compound, theory, remark, result, experimental value
Ti(0001) on Rb₂PbCl₆(111), r2SCAN+rVV10, -, minimum interfacial distance 2.43 Å; interfacial dipole energy -0.194 eV, -
NaTaO₃(120) with a Ru(0001) overlayer, r2SCAN+rVV10, this method failed a lab check: a work of adhesion's change between two substrates, ideal work of separation (W_sep) 1.23 J m⁻²; work of adhesion Wad (at most 2γ_metal) 1.23 J m⁻²; wetting angle θ 128 degrees, -
"P6/mmm ZrB2(0001) on Pnma BaCl2(001), fit 3", r2SCAN+rVV10 with HSE06 band edges, this method failed a lab check: a barrier's change between two metals on one substrate, electron injection barrier 0.582 eV; hole injection barrier 5.67 eV, -
SrGa₄(103) on BaMg₂As₂(101̄1), r2SCAN+rVV10, -, minimum interfacial distance 2.58 Å; interfacial dipole energy 1.28 eV, -
"Fm-3m Al(111) on P63/mmc BaAgSb(10-10), fit 2", r2SCAN+rVV10, -, minimum interfacial distance 2.53 Å; interfacial dipole energy 0.390 eV, -
Zr₃AlN(021) on top of Mg₂V₂O₇(001), r2SCAN+rVV10 with HSE06 band edges, this method failed a lab check: a barrier's change between two metals on one substrate, electron injection barrier 0.360 eV; hole injection barrier 3.86 eV, -
Ni/InP(110) interface, r2SCAN with HSE06 band edges, this method failed a lab check: a barrier's change between two contacts on one III–V crystal; this method failed a lab check: a barrier's change between two nitrides or other such compounds on Si or Ge, electron injection barrier 0.507 eV; hole injection barrier 0.829 eV, "Ni on InP: Schottky barrier for electrons = 0.32 eV (300 K, n-type, highest reported value), Schottky barrier for holes = 0.9 eV ((100) face, 300 K, p-type, chemically etched surface, I-V)"
Mg/GaAs(001) interface, r2SCAN with HSE06 band edges, this method failed a lab check: a barrier's change between two contacts on one III–V crystal; this method failed a lab check: a barrier's change between two nitrides or other such compounds on Si or Ge, electron injection barrier 0.353 eV; hole injection barrier 0.872 eV, "Mg on GaAs: Schottky barrier for electrons = 0.66 eV (n-type, C-V), Schottky barrier for holes = 0.72 eV (single crystal, (110) face, 300 K, p-type, chemically etched surface, I-V)"